Si0.5Ge0.5(100)-(2×1), with one H on each dimer atom, etch step (*Si)GeF3 + HF(g) → *SiH + GeF4(g) (HF breaking the last Ge-Si back bond; once the site has reacted with 2 HF), at the Ge that starts bonded to F at 1.73, F at 1.75, F at 1.75 and Si at 2.39 Å, whose 2.39 Å bond breaks, 1.22 nm² cell
functional: r2SCAN+rVV10
remark: its k-points omit Γ, so the gap may be too wide; may include the relief of strain in an etched pit; one random arrangement of the alloy
theoretical gap of the thin slab with its surface states (after the step, with any gaseous product gone): 1.83 eV